[r²SCAN ΔSCF on HSE06 geometries] polar-oriented Al0.25Ga0.75N with Si3N4 overlayers, N atom (bonded to 4 Si at 1.73 to 1.97 Å; 3.0 Å from the defect's centre; 4.1 Å into the amorphous Si3N4 from the interface at the N face (000-1) of Al0.25Ga0.75N) at interstitial H (charge -1; 5.4 Å into the amorphous Si3N4 from the interface at the N face (000-1) of Al0.25Ga0.75N) in a stack (remark: atoms' shifts narrowly missed their lab check; one small model of the interface; includes a wider rearrangement of the stack): core-level N 1s binding-energy shift (relative to the same atom without the defect) = 1.21 eV
[rev-vdW-DF2] Ti(CH3)Cl3 adsorbed on the Al-terminated Al3Ti(110) surface pre-covered by 10.0 Cl nm⁻², in-plane cell area 1.4 nm² (remark: this method missed its lab check on clean surfaces; the surface itself rearranges; an adsorbed state may be short-lived; the layer has a lower arrangement that the search missed; may include a further rebuilding of the surface): adsorption energy (negative if bound) = -0.41 eV